{"formula": "Sn3Ba", "case": "slab cut parallel to the (0001) plane, with a thickness of about 8 Å", "xc": "r²SCAN", "work function φ [eV]": 3.6}
{"formula": "Hg2MgCd5Te8", "sg": "Pm", "xc": "HSE06", "calculated VBM–CBM gap [eV]": 1.1}
{"formula": "SnTaSSe3", "case": "two-dimensional (2D) nanosheet", "xc": "WC", "remark": "doubtful", "work function φ [eV]": 5.3}
{"formula": "MgMnP", "sg": "P4/nmm", "case": "(100) surface, 9.3 Å film", "xc": "optB86b-vdW", "total magnetic moment per atom [μ_B/atom]": 0.9}
{"formula": "Fr2Se3", "sg": "Cmc2_1", "xc": "r2SCAN+D3(BJ)", "volume per atom [A^3/atom]": 39}
{"formula": "Ag8P", "sg": "I4/mmm", "case": "neutral H_{i} defect, 27-atom host supercell", "xc": "MS1", "N(E) within ~0.4 eV of E_F [states/eV per atom]": 0.287}
{"formula": "FeCo4PdPt5Cu", "sg": "Pm", "xc": "MACE-MPA-0 (machine-learned potential)", "Voigt–Reuss–Hill shear modulus [GPa]": 92.08, "modulus of elasticity (Hill average) [GPa]": 241.3, "maximum phonon frequency at Γ (simulation cell) [cm⁻¹]": 228.3, "energy relative to the composition-weighted average of FeCo4Pt6Cu and FeCo4Pd6Cu in their Pmm2 forms [meV per atom]": -5.405, "isotropic Poisson ratio (VRH)": 0.310, "longitudinal wave velocity of the polycrystalline aggregate [km/s]": 4.796}
{"formula": "Al9NiPt5", "sg": "P3m1", "case": "neutral Ni_{Al} defect (site 3 of 9), 45-atom host supercell, chemical potentials taken from the elemental phases", "xc": "GGA-PBEsol", "E_form [eV]": 1.9}